Compound; Space group; Case; Method; Remark; Result
(012) Y2GaSn surface; No. 11; -; r2SCAN+rVV10; -; workfunction 3.9 eV
(201) Sc5Ru surface; No. 12; -; r2SCAN+rVV10; -; workfunction 3.4 eV
BaLa2CoO5; P4/mbm; -; r²SCAN; -; atomic volume 15 Å³ per atom
Ba7CdAs16S32; P1; -; HSEsol; -; formation energy from the elements -0.7 eV per atom
PbSc2O2; No. 139; -; r²SCAN; -; net magnetic moment μ 0.0 μ_B/atom
Cu2CdGeTe2Se2; No. 5; interstitial Mg (Mg_i); the study of a defect (r2SCAN+rVV10, against HSE06's band edges); -; "ΔH_f of the defect at E_F = E_VBM + E_g/2 in its most favorable growth limit 2.47 eV; interstitial formation energy at mid-gap (elemental reference) 0.01 eV"
Co2TiSi; No. 225; -; r²SCAN; -; atomic volume 12 Å³ per atom
LaZnSbO; P4/nmm; -; HSE; -; "calculated E_g^dir 0.61 eV; calculated E_g^SOC 0.37 eV; ρ 6.61 g/cm3; ΔE vs. competing phases -68 meV per atom"
tetragonal SiS2; -; substitutional vanadium on the Si site; r2SCAN, against HSE06's band edges; -; "position of the defect's donor level below E_CBM 3.15 eV; E_A − E_V 2.23 eV; energy separation between the deepest defect level and the nearest band edge 1.97 eV"
Cs2ZrO3; No. 63; -; HSE; -; calculated band gap 5.4 eV
(001) Hf3ZrN surface; No. 8; -; r2SCAN+rVV10; -; surface energy σ 2.2 J/m2
Sc4IrIn3; No. 123; -; r2SCAN+rVV10; -; atomic volume 20 Å³ per atom
CaMnRuGe2; No. 119; -; r²SCAN; -; formation energy from the elements -0.5 eV per atom
zinc-blende GeSi; F-43m; interstitial Li; a hydrogen-like model (on r2SCAN's band mass); a hydrogen-like estimate; "donor level below the CBM (HSE06) 0.02 eV; depth of the deepest CTL from the closest band edge (HSE06 hybrid functional) 0.02 eV"
BaCr2O4; Pmmn; -; r²SCAN; -; "Wulff shape elongation 1.03; Wulff shape flatness 1.058; percentage of total facet area from the dominant form in the equilibrium morphology 33 %; Wulff-averaged surface energy 1.15 J/m2; formation energy of a 5-nanometer particle -2.505 eV per atom; sphericity (Wulff construction) 0.92"
(010) CuCdAlTe3 surface; No. 8; -; r2SCAN+rVV10; -; "electron affinity E_ea calculated with a semilocal XC functional 3.81 eV; semi-local DFT ionization potential (IP) 4.79 eV"
kotulskite (PdTe); No. 194; anion: Te; r²SCAN; -; ΔE_rxn for hydrolytic decomposition yielding H2Te 1.07 eV per H₂O
P4O6; I-43m; (431) surface; r2SCAN+rVV10; -; surface energy σ 0.1 J/m2
CrSnSe3; No. 148; -; r2SCAN+rVV10; -; "energy of exfoliation 22.2 meV Å⁻²; E_exf (no vdW term) 6.64 meV Å⁻²"
Cs3Sb2Cl9; No. 62; -; r2SCAN+rVV10; -; "lowest optical phonon frequency ω_opt(Γ) 24 1/cm; maximum phonon frequency ω_max at Γ (with NAC) 305 1/cm"
Zr2BN; Cmcm; interstitial Pd; r²SCAN; -; Pd-induced change in net cell magnetic moment (one atom added) 0.00 μ_B
ScZrN2; No. 194; -; r²SCAN; -; formation energy from the elements -2.0 eV per atom
CaIn2O4; No. 62; -; r2SCAN, without spin-orbit coupling, over all directions; -; CBM effective mass 0.29 m_e
chalcopyrite ZnGeAs2; No. 122; -; r2SCAN+rVV10; -; "G-modulus 44 GPa; Young's modulus E 110 GPa"
CoCr3Te8; No. 12; -; r2SCAN+rVV10; -; formation energy from the elements -0.3 eV per atom
(100) Bi2(SeO3)3 surface; No. 14; -; r²SCAN; -; ionization energy 6.9 eV
CaLaAuSi3; No. 69; -; r²SCAN; -; "G-modulus 56 GPa; Young's modulus E 137 GPa"
Hf4ZrC4; No. 87; -; r²SCAN; -; atomic volume 14 Å³ per atom
(110) chalcopyrite CuGaS2 surface; -; -; the study of adsorption in HSE06+D4 (starting from r2SCAN's structures); -; E_ads of CO (HSE06+D4) -0.66 eV
HgZn7(O2)8; No. 148; -; r2SCANh; -; net magnetic moment μ 0.0 μ_B/atom
Sc4Ga2O9; No. 14; -; r²SCAN; -; formation energy from the elements -3.2 eV per atom
(02-23) Ti2Mn4Al3 surface; No. 164; -; r²SCAN; -; surface energy σ 1.7 J/m2